An In atom (bonded to 5 O and 1 H; to 6 O without the defect; 2.12 Å from the defect) at an O vacancy holding one H (charge +1; as H on metal; the missing O was bonded to 2 In and 2 Zn; nearest metals Zn at 2.0 Å, In at 2.2 Å, In at 2.2 Å, Zn at 2.5 Å and Zn at 3.5 Å) in amorphous In-Ga-Zn oxide (In:Ga:Zn = 2:1:1) was studied in HSE06 on r2SCAN geometries (remark: such values missed their lab check, which had only other elements; a learned potential made the glass), where its quadrupole coupling C_Q of ¹¹⁵In equals -111 MHz.